{"compound": "WMoP2Cl2", "space_group": "P3m1", "system": "neutral P vacancy (next to 3 W), 24-atom cell, from the pure elements", "method": "LDA", "remark": "doubtful: it includes the strain energy of another functional's geometry", "formation enthalpy [eV]": 2.8}